First-principles data

Q: What does r²SCAN give for Ca3SiF2 (space group Cmcm, no. 63)?
A: The formation energy is -2.3 eV per atom.

Task: estimate the SCAN result for B6C (space group R-3m) (remark: doubtful: it includes the strain energy of another functional's geometry).
Answer: formation energy -0.1 eV per atom

Task: estimate the LDA result for Au2CuPSe4 (space group I-4, no. 82).
Answer: formation energy 0.0 eV per atom

Task: estimate the LDA result for K2OsO2Br3Cl (space group Fmm2, no. 42).
Answer: formation energy -1.4 eV per atom

Q: What does r²SCAN give for LaCoCu2 intermetallic (space group R3m, no. 160)?
A: The formation energy is 0.0 eV per atom.

Q: What does MS-PBEl give for ordered Ta0.5Nb0.5 (space group Cmme, no. 67)?
A: The formation energy is 0.0 eV per atom.

Task: estimate the PET-OMAD-S (machine-learned potential) result for V3MoRu2 intermetallic (space group P4/mmm, no. 123).
Answer: formation energy -0.2 eV per atom

Q: What does PET-MAD-S 1.6 (machine-learned potential) give for KSrHgBi intermetallic (space group F-43m, no. 216)?
A: The formation energy is -0.7 eV per atom.